| Compound | Space group | Case | Functional | Remark | Result |
|---|---|---|---|---|---|
| vacancy-compensated Sr-doped Pca2₁ HfO$_{2}$, Sr on 3.12% of cation sites and vacancies on 1.56% of O sites | - | (001) film, in-plane biaxial strain -1%, a single quasi-random Hf$_{31}$SrO$_{63}$ configuration | r2SCAN+rVV10 | - | mean Bader net atomic charge on strontium 1.58 e; mean Bader net atomic charge on hafnium 2.72 e; mean Bader net atomic charge on oxygen -1.36 e |
| bare CoSi2(111), ending in a Si-Co-Si trilayer | - | Si atom (in SiH3; bonded to 3 H, and to Co of the surface) of reacted Si2H6 (split into SiH3 (on Co) and SiH3 (on Co and Si)), coverage 0.91 per nm² | PBEsol ΔSCF on r2SCAN+rVV10 geometries | its lab check passed, but had no case like this; other products may be lower | Si 2p3/2 core-electron binding energy (CEBE) from E$_{F}$ on a scale anchored to one measured line 99.36 eV; Si 2p3/2 CLS relative to the substrate component -0.22 eV |
| SiHCl$_{3}$/H(1 ML, fcc)/Ru(0001) | - | molecular adsorption, coverage 0.99 nm⁻² | r2SCAN+rVV10 | - | nearest nonbonded approach of adsorbate Cl to surface Ru 3.92 Å; largest change in silicon-chlorine bond length on adsorption 0.001 Å; largest change in silicon-hydrogen bond length on adsorption 0.001 Å |
| substitutional aluminum at the Hf site in the 180° polarization domain wall lying on (100) in Pca2_1 HfO$_{2}$ | - | tetragonal mode preserved across the wall, polar layers in registry, charge state -1, defect at (0.5, 0, 0.5) in the nonpolar parent cell, one defect per 51 Å² of wall | r2SCAN on r2SCAN+rVV10 geometries | not checked against measurements; uncorrected for its images' field, which can attract the wall | defect energy offset between the two domains, magnitude 0.003 eV |
| reaction Ni(tmeda)Cl2(g) + 5/4 Si2H6(g) → NiSi2(s) + tmeda(g) + 1/2 SiCl4(g) + 15/4 H2(g) | - | tmeda: tetramethylethylenediamine | optB88-vdW//rev-vdW-DF2 | this method missed its lab check, putting depositions too far uphill | reaction energy (electronic) -2.07 eV; reaction free energy ΔG(T = 200 °C, p$_{i}$ = 1 bar for each gas) -3.91 eV; reaction free energy ΔG(T = 300 °C, p$_{i}$ = 1 bar for each gas) -4.25 eV; reaction free energy ΔG(T = 400 °C, p$_{i}$ = 1 bar for each gas) -4.58 eV |
| tetragonal CdTi$_{2}$ | I4/mmm | r2SCAN lattice parameters and atomic positions | HSE06 + Boltzmann transport with a constant mean free path | not checked against measurements | three-axis average of the transverse orbital MR at a field-mean free path product of 100 T nm 1.9 %; three-axis average of the transverse orbital MR at a field-mean free path product of 1000 T nm 59 %; orbital magnetoresistance with field parallel to current (average of three axes, B times mean free path = 100 T nm) 0.72 %; orbital magnetoresistance with field parallel to current (average of three axes, B times mean free path = 1000 T nm) 21 % |
| rhombohedral GaInZnO$_{4}$ | R3m | $\mathrm{Sb_{Ga}}$ defect, modeled as ordered, q = +2 defects at 1E20/cm³, no phonon scattering by electrons or holes | HSE06 (partly with r2SCAN force constants) + T-matrix and Boltzmann transport | the same calculation in r2SCAN missed its lab check on dopants that give free carriers; the defect's scattering is probably a little low; the real, disordered material conducts heat much less well | mode-averaged phonon-defect scattering rate at 0.5 THz with only the interatomic force constants (IFCs) perturbed 0.0084 ns⁻¹; mode-averaged phonon-defect scattering rate at 1 THz with only the interatomic force constants (IFCs) perturbed 0.12 ns⁻¹; mode-averaged phonon-defect scattering rate at 1.5 THz with only the interatomic force constants (IFCs) perturbed 0.56 ns⁻¹; mode-averaged phonon-defect scattering rate at 2 THz with only the interatomic force constants (IFCs) perturbed 1.7 ns⁻¹; mode-averaged phonon-defect scattering rate at 3 THz with only the interatomic force constants (IFCs) perturbed 27 ns⁻¹; mode-averaged phonon-defect scattering rate at 4 THz with only the interatomic force constants (IFCs) perturbed 34 ns⁻¹ |
| gaseous GaH2(OSiMe3) | - | name: dihydrido(trimethylsiloxo)gallium | binary-encounter-Bethe (BEB) theory on Hartree-Fock orbitals with an ωB97M-V threshold | not checked against measurements | Maxwellian-averaged ionization rate coefficient at an electron temperature of 2 eV 3.4e-16 m³/s; Maxwellian-averaged ionization rate coefficient at an electron temperature of 3 eV 2.9e-15 m³/s; Maxwellian-averaged ionization rate coefficient at an electron temperature of 5 eV 2e-14 m³/s; Maxwellian-averaged ionization rate coefficient at an electron temperature of 10 eV 1.1e-13 m³/s |